Simulation summary

HSE06 + one-dimensional multiphonon theory run on wurtzite AlN (space group P6_3mc), Zn dopant on an Al site next to H at an interstitial site, M_tot = 1 μ_B at q = -1, M_tot = 0 μ_B at q = -2 (remark: one charge is never the lowest (negative U); the pair isn't bound at some charges; from an extrapolated curve; other routes probably dominate; such values missed their lab check badly, and real capture can be far faster) finished: direct non-radiative multiphonon capture cross-section for holes at 300 K, defect initially in charge state -2 = 6.6e-20 cm², direct non-radiative multiphonon capture cross-section for holes at 150 K, defect initially in charge state -2 = 8.2e-20 cm², direct non-radiative multiphonon capture cross-section for holes at 450 K, defect initially in charge state -2 = 1.1e-19 cm², direct multiphonon rate coefficient for hole capture at T = 300 K into the defect with initial charge q = -2 = 6.1e-13 cm³/s, E_a of the hole-capture cross-section σ_p(T) around 300 K (initial charge state q = -2) = 0.01 eV
DD-r2SCAN + one-dimensional multiphonon theory with HSE06 coupling run on wurtzite GaN (space group P63mc), Ge on Ga's site next to Mn on Ga's site, net spin 4 μB at charge +1 and 5 μB at charge 0 (remark: from an extrapolated curve; such values missed their lab check badly, and real capture can be far faster) finished: direct non-radiative multiphonon capture cross-section for holes at 300 K, defect initially in charge state 0 = 7e-18 cm²